Relaxed structures from a DFT study of the reaction Ti(CH3)Cl3* → TiCl3* + CH3* on Si-terminated C54-TiSi2(111) precovered with 10.3 Cl per nm²

They can include metastable forms and reference structures, such as a clean host or a free molecule. Learned potentials proposed many of the starting structures, and made any amorphous part.

A slab (Cl14Si48Ti24), relaxed in rev-vdW-DF2 with the first 30 atoms held:
86
Lattice="11.8869 0 0 -3.2621 11.4608 0 0 0 27.5" pbc="T T F"
Si 0.07 2.651 6
Si 6.014 2.651 6
Si 2.945 6.471 6
Si 8.889 6.471 6
Si -0.123 10.292 6
Si 5.82 10.292 6
Si 3.042 1.896 6.934
Si 8.986 1.896 6.934
Si -0.026 5.716 6.934
Si 5.917 5.716 6.934
Si 2.849 9.536 6.934
Si 8.792 9.536 6.934
Ti 5.072 0.384 7.256
Ti 11.016 0.384 7.256
Ti 2.004 4.204 7.256
Ti 7.947 4.204 7.256
Ti -1.065 8.024 7.256
Ti 4.879 8.024 7.256
Ti -0.968 3.448 8.19
Ti 4.975 3.448 8.19
Ti 1.907 7.269 8.19
Ti 7.85 7.269 8.19
Ti -1.162 11.089 8.19
Ti 4.782 11.089 8.19
Si 1.062 1.936 8.512
Si 7.005 1.936 8.512
Si 3.937 5.757 8.512
Si 9.88 5.757 8.512
Si 0.868 9.577 8.512
Si 6.812 9.577 8.512
Si 9.919 1.185 9.443
Si 0.965 5.015 9.409
Si 6.897 5.004 9.437
Si -2.126 8.846 9.433
Si 3.813 8.836 9.442
Si 3.984 1.214 9.463
Si 8.898 3.435 9.714
Si 2.929 3.468 9.701
Si -0.161 7.256 9.66
Si 5.781 7.26 9.695
Si 2.706 11.116 9.682
Si 8.623 11.096 9.698
Si -0.023 2.67 10.556
Si 8.858 6.517 10.648
Si -0.269 10.323 10.555
Si 6.008 2.714 10.727
Si 5.706 10.31 10.736
Si 2.866 6.551 10.766
Ti -1.036 4.982 10.974
Ti 4.852 5.028 11.03
Ti 7.704 8.739 10.951
Ti 1.748 8.838 11.027
Ti 2.009 1.167 11.221
Ti 8.001 1.175 11.192
Ti 4.868 0.412 11.867
Ti 1.837 4.182 11.893
Ti 7.969 4.166 11.935
Si 6.848 6.354 11.944
Ti -1.191 8.005 11.886
Ti 4.777 8.037 11.918
Ti 10.902 0.37 11.963
Si 3.985 2.811 12.048
Si 0.805 6.523 12.06
Si -2.323 10.22 12.098
Si 3.579 10.345 12.056
Si 10.074 2.766 12.232
Si 0.444 2.362 13.106
Si 0.401 9.561 13.155
Si 9.668 5.529 13.306
Cl 6.873 8.106 13.32
Si 4.223 5.265 13.382
Si 6.482 1.536 13.538
Cl 3.075 0.293 13.563
Si 8.853 0.685 13.644
Cl 1.442 5.488 13.969
Cl 7.096 3.592 14.138
Cl -2.103 7.569 14.139
Cl 8.483 10.739 14.068
Cl 3.963 7.271 14.229
Cl 4.777 10.2 14.341
Cl 10.318 4.691 15.117
Cl 1.03 9.164 15.107
Cl 0.901 2.288 15.161
Cl 4.173 4.25 15.203
Cl 5.917 0.958 15.487
Cl 9.416 1.397 15.507
